Simulation summary

Formula, System, Functional, Remark, Result
Al(CH3)2 adsorbed on Al-terminated θ-CuAl2(001) precovered with 3.8 (Cp) per nm², slab area 1.83 × 10⁻¹⁴ cm² per cell, rev-vdW-DF2, the surface itself rearranges; an adsorbed state may be short-lived; the search may have missed a lower arrangement of the layer, net Bader charge on the adsorbate 0.45 e; work function change on adsorption 0.00 eV; highest harmonic wavenumber of the adsorbate 3046 cm-1
Ti(CH3CH(CH2)O)(CH3CH(CH3)O)3 adsorbed on Si/Ti-terminated Ti5Si3(0001), -, rev-vdW-DF2, the program warned about an electronic state, net Bader charge on the adsorbate -1.35 e; work function change on adsorption (one adsorbate per 1.44 nm²) -1.13 eV; highest harmonic wavenumber of the adsorbate 3054 cm-1
C(CH3)CCCHCH(O) ring adsorbed on Ir(100), -, rev-vdW-DF2, -, net Bader charge on the adsorbate -0.89 e; work function change on adsorption (one adsorbate per 1.19 nm²) -0.72 eV; highest harmonic wavenumber of the adsorbate 3075 cm-1
"(2,4-dimethylpentadienyl)(ethylcyclopentadienyl)ruthenium adsorbed on bare Mo(110)", "molecular adsorption, coverage 0.89 nm⁻²", r2SCAN+rVV10, "partly dissociated, with a bond stretched by over 18%", net Bader charge on the adsorbate -1.85 e
AlMe2(OiPr) adsorbed on amorphous Al2O3 with 7.2 F per nm², "molecular adsorption, coverage 0.90 nm⁻²", r2SCAN+rVV10, "one small patch, and a learned potential made the glass; the surface is metastable, as it has a lower form; a bond of the surface opens", net Bader charge on the adsorbate 0.07 e; vacuum level shift on adsorption -0.53 eV
Al(CH3)2* on Al/Ni-terminated NiAl(110) with Ni* preadsorbed at 22.4 nm⁻², slab area 0.94 × 10⁻¹⁴ cm² per cell, rev-vdW-DF2, an adsorbed state may be short-lived, net Bader charge on the adsorbate 0.89 e; work function change on adsorption -0.52 eV; highest harmonic wavenumber of the adsorbate 3025 cm-1
W(NtBu)2(NMe2)2 adsorbed on bare bixbyite Y2O3(111), "molecular adsorption, coverage 0.52 nm⁻²", r2SCAN+rVV10, -, net Bader charge on the adsorbate -0.17 e; vacuum level shift on adsorption -0.51 eV
SiH2CH3 on Mo3Si(110) with Si termination and an I precoverage of 5.9 per nm², slab area 1.35 × 10⁻¹⁴ cm² per cell, rev-vdW-DF2, -, net Bader charge on the adsorbate -0.16 e; work function change on adsorption 0.06 eV; highest harmonic wavenumber of the adsorbate 3040 cm-1
"CH2CHCH2-precovered (5.2 nm⁻²), Si-terminated NiSi2(111) with adsorbed SiH2Cl", slab area 1.15 × 10⁻¹⁴ cm² per cell, rev-vdW-DF2, the surface itself rearranges; the layer has a lower arrangement that the search missed; the search may have missed a lower arrangement of the layer, net Bader charge on the adsorbate -0.13 e; work function change on adsorption 0.29 eV; highest harmonic wavenumber of the adsorbate 2251 cm-1
HNEt2 adsorbed on bare monoclinic HfO2(-111), "molecular adsorption, coverage 0.76 nm⁻²", r2SCAN+rVV10, -, net Bader charge on the adsorbate 0.08 e; vacuum level shift on adsorption -0.83 eV
RhO(CH2CHCH2)/Rh(100) adsorption system, -, rev-vdW-DF2, -, net Bader charge on the adsorbate -0.71 e; work function change on adsorption (one adsorbate per 1.16 nm²) -0.59 eV; highest harmonic wavenumber of the adsorbate 3023 cm-1
C2 adsorbed on the Si-terminated NbSi2(10-12) surface precovered with 11.7 Si atoms/nm², slab area 1.53 × 10⁻¹⁴ cm² per cell, rev-vdW-DF2, the surface itself rearranges; the layer rearranges into a lower form than its reference, net Bader charge on the adsorbate -2.76 e; work function change on adsorption -0.13 eV; highest harmonic wavenumber of the adsorbate 1174 cm-1
SiHCl3 adsorbed on Si-terminated TaSi2(10-12) precovered with 11.8 Si per nm², 1.53 nm² cell, rev-vdW-DF2, -, net Bader charge on the adsorbate -0.07 e; work function change on adsorption 0.09 eV; highest harmonic wavenumber of the adsorbate 2190 cm-1
AlH(CH3) on Al/Sc-terminated Al3Sc(111) + 2.5 Me-amd/nm² precoverage, "2.03 nm² cell, Me-amd: N,N'-dimethylacetamidinate", rev-vdW-DF2, -, net Bader charge on the adsorbate -0.35 e; work function change on adsorption 0.10 eV; highest harmonic wavenumber of the adsorbate 3005 cm-1
CH3C(O)CHC(CH2)O adsorbed on Si-terminated IrSi(011) (b < a < c) precovered with 15.3 Si nm⁻², slab area 1.57 × 10⁻¹⁴ cm² per cell, rev-vdW-DF2, the surface itself rearranges; an adsorbed state may be short-lived; the layer is metastable, net Bader charge on the adsorbate -2.77 e; work function change on adsorption -0.25 eV; highest harmonic wavenumber of the adsorbate 3056 cm-1
Al(CH3CH(CH2)CH3)(Me-amd) adsorbed on Al/Cu-terminated η2-CuAl(001) (axes b < c < a), "Me-amd: N,N'-dimethylacetamidinate", rev-vdW-DF2, -, net Bader charge on the adsorbate -1.03 e; work function change on adsorption (one adsorbate per 1.48 nm²) -0.46 eV; highest harmonic wavenumber of the adsorbate 3008 cm-1